Calculated properties

| crystal | symmetry | system | theory | remark | result |
|---|---|---|---|---|---|
| ZrPt3Se5Te3 | P3m1 | I substituting for Se (site 5 of 5), 1 in 15 | r2SCAN+rVV10 | - | substitution energy E$_{sub}$ 0.34 eV |
| Ba$_2$N$_3$V | Cmcm | neutral nitrogen vacancy defect (Va$_{\mathrm{N}}$) (5-fold site), 36-atom simulation cell, with respect to the elemental phases | PBEsol | - | defect formation enthalpy ΔH$_f$ 2.46 eV |
| CrNi$_3$Pt (010) | C2/m | thickness t = 5.4 Å | HSE06 | - | computed VBM–CBM gap 0.00 eV |
| Ga$_2$SSe | R3m | neutral antisite selenium on the gallium sublattice (Se$_{\mathrm{Ga}}$) (next to 1 Ga and 3 Se), 28-atom simulation cell | r2SCAN+D3(BJ) | - | mean outward displacement of first-shell atoms from the defect site 0.187 Å; maximum host-atom displacement 0.466 Å |
| MoN$_8$W$_7$ | P2 | neutral antisite molybdenum on the tungsten sublattice (Mo$_{\mathrm{W}}$) (site 3 of 4), 32-atom simulation cell, with respect to the elemental phases | PBEsol | - | defect formation enthalpy ΔH$_f$ -0.53 eV |
| ZrTi4Fe5 | P4/mmm | (110) surface, 8.4 Å film | r2SCAN | doubtful: the cells may be in different spin or electronic states, so their differences needn't come from the stated change | density of states N(E) averaged over approximately E$_F$ ± 0.2 eV 0.831 states/eV per atom |
| MoS$_8$Ti$_2$W | Pmm2 | neutral antisite molybdenum on the titanium sublattice (Mo$_{\mathrm{Ti}}$) (site 1 of 2), 24-atom simulation cell | HSE06+D3(BJ) | - | density of states N(E) averaged over approximately E$_F$ ± 0.4 eV 0.347 states/eV per atom |
| BGa$_4$P$_4$Sb | - | (11$\bar{2}$0) thin film, thickness: approx. 8 Å, indexing: ordered cell, substitution: N for outermost P | HSE06 | - | computed minimum direct band gap 0.914 eV |
| CdHg3Zn4S8 | P3m1 | neutral Zn vacancy (site 4 of 4), 48-atom cell | r2SCAN0 | doubtful: the run may have ended in a false, metastable or unconverged electronic or spin state | computed largest gap near E$_F$ 1.270 eV; cell spin magnetic moment 0.000 μ_B; largest single-site spin moment (m$_{max}$) 0.073 μ_B |
| In$_4$Sn$_5$ | I4/mmm | gallium atom occupying a tin lattice site (Ga$_{\mathrm{Sn}}$) (next to 8 In and 4 Sn), sublattice concentration 1/15 | r2SCAN | doubtful | substitution energy E$_{sub}$ 0.10 eV |
| Al$_3$NbRh$_2$ | - | (110) thin film, ca. 8 Å thick, in the ordered crystal's own setting | HSE06 | - | computed VBM–CBM gap 0.00 eV |
| alpha-GeSe | Pnma | cobalt atom occupying a germanium lattice site (Co$_{\mathrm{Ge}}$), sublattice concentration 1/16 | rVV10 | - | substitution energy E$_{sub}$ 1.39 eV |
| ScNbO4 | C2/m | - | PBEsol | - | Debye temperature derived from elastic moduli 497.9 K |
| Ag$_7$Sn | Fm$\bar{3}$m | neutral interstitial carbon atom (C$_{\mathrm{i}}$), 32-atom simulation cell | HSE06 | - | density of states N(E) averaged over approximately E$_F$ ± 0.4 eV 0.218 states/eV per atom |
| B$_6$Sr (110) | Pm$\bar{3}$m | thickness t = 5.9 Å | PBEsol | - | E$_{surf}$ 2.97 J/m^2 |
| AsMnO$_8$Y$_2$ (100) | I$\bar{4}$m2 | thickness t = 10.6 Å | r2SCAN | - | largest single-site spin moment (m$_{max}$) 1.530 μ_B |
| CaLa$_5$ | P4/mmm | - | PBEsol | - | density of states N(E) averaged over approximately E$_F$ ± 0.2 eV 1.523 states/eV per atom; G$_{Hill}$ 15.45 GPa; VRH Young's modulus 38.51 GPa; c$_{11}$ 51.42 GPa; c$_{12}$ 3.64 GPa; c$_{13}$ 19.52 GPa |
| BaGeInPd$_2$ (100) | P4/nmm | thickness t = 4.5 Å | r2SCAN | - | density of states N(E) averaged over approximately E$_F$ ± 0.2 eV 0.423 states/eV per atom |
| KVF2Cl2 | P4/mmm | - | r2SCAN | - | net magnetization 0.33 μB/atom |
| CoMn$_3$ | - | (0001) thin film, ~8 Å thick, outermost Co replaced by Ni | HSE06 | - | density of states N(E) averaged over approximately E$_F$ ± 0.2 eV 0.489 states/eV per atom |
| BaCo$_4$P$_4$Y | P4/mmm | neutral interstitial nitrogen atom (N$_{\mathrm{i}}$), 40-atom simulation cell | SOGGA11 | doubtful: the cells may be in different spin or electronic states, so their differences needn't come from the stated change | density of states N(E) averaged over approximately E$_F$ ± 0.4 eV 0.729 states/eV per atom |
| Mg2C3 | Pnnm | (001) surface, 7.4 Å film | HSE06 | - | computed VBM–CBM gap 1.85 eV |
| AlCu$_7$Pd$_2$Sn$_2$ | Imm2 | - | PET-OMat-S (machine-learned potential) | - | incompressibility 120 GPa |
| B$_4$La$_2$Rh$_5$ | Fmmm | cobalt atom occupying a rhodium lattice site (Co$_{\mathrm{Rh}}$) (site 1 of 3), sublattice concentration 1/15 | PBEsol | - | substitution energy E$_{sub}$ 0.81 eV |